Calculated properties

r2SCAN+rVV10 predicts that the reaction SiH4(g) + H* → SiH3* + H2(g) (exchange with a surface group; the molecule's Si atom gives one of its own H atoms to the leaving group, and takes the surface's) at a surface N adatom on H-covered InN(0001)-2×2 with N adatoms (1.30 nm² cell) (remark: not checked against measurements; a higher saddle may lie on the way) has an activation barrier (from an intermediate) of 3.55 eV, a transition-state energy (relative to the separated reactants) of 2.11 eV and a reverse barrier (from the adsorbed products) of 2.57 eV.